At the r2SCAN+rVV10 with HSE06 band edges level, Fm-3m VN(100) on Pbam PbZrO3(001) (remark: this method failed a lab check: a barrier's change between two metals on one substrate) shows an electron barrier of 0.452 eV and a hole barrier of 3.08 eV.

According to r2SCAN+rVV10 with HSE06 band edges, a cubic NiAl(110) contact to orthorhombic OsAs2(001) (remark: this method failed a lab check: a barrier's change between two metals on one substrate) has an electron barrier of 0.914 eV and a hole barrier of 0.340 eV.

At the r2SCAN+rVV10 with HSE06 band edges level, Fm-3m CoSi2(110) on P21/c Ba2TiO4(10-1) (remark: this method failed a lab check: a barrier's change between two metals on one substrate) shows an electron barrier of 2.09 eV and a hole barrier of 3.67 eV.

According to r2SCAN+rVV10 with HSE06 band edges, In(101) on SiO2(110) (rutile structure) has an electron barrier of 2.93 eV.

At the r2SCAN+rVV10 with HSE06 band edges level, Sc(0001)/LaScO3(001) shows an electron barrier of 1.12 eV.

According to r2SCAN+rVV10 with HSE06 band edges, a hexagonal Tl(10-10) contact to tetragonal Sr3Ti2O7(001) (remark: this method failed a lab check: a barrier's change between two metals on one substrate) has an electron barrier of 0.814 eV and a hole barrier of 2.64 eV.

According to r2SCAN+rVV10 with HSE06 band edges, a tetragonal SrNb4O6(001) contact to rhombohedral KPrTe2(10-14) (remark: this method failed a lab check: a barrier's change between two metals on one substrate; 4f levels left out) has an electron barrier of 0.914 eV and a hole barrier of 0.687 eV.

According to r2SCAN+rVV10 with HSE06 band edges, Ni(001)/WO3(−101) has an electron barrier of 0.0564 eV.

According to r2SCAN+rVV10 with HSE06 band edges, an orthorhombic V2B3(010) contact to orthorhombic LaYO3(100) (remark: this method failed a lab check: a barrier's change between two metals on one substrate) has an electron barrier of 2.00 eV and a hole barrier of 4.36 eV.

At the r2SCAN with HSE06 band edges level, the Pd2Si–BeTe(110) interface (remark: this method failed a lab check: a barrier's change between two contacts on one III–V crystal; this method failed a lab check: a barrier's change between two nitrides or other such compounds on Si or Ge) shows an electron barrier of 1.77 eV and a hole barrier of 0.641 eV.

According to r2SCAN+rVV10 with HSE06 band edges, P-31m Ta2N(10-10) on Pna21 CdP2(010) (remark: this method failed a lab check: a barrier's change between two metals on one substrate) has an electron barrier of 1.36 eV and a hole barrier of 0.756 eV.

According to r2SCAN+rVV10 with HSE06 band edges, Fm-3m Al(100) on Fm-3m MgSe(100) (remark: this method failed a lab check: a barrier's change between two metals on one substrate) has an electron barrier of 0.924 eV and a hole barrier of 1.61 eV.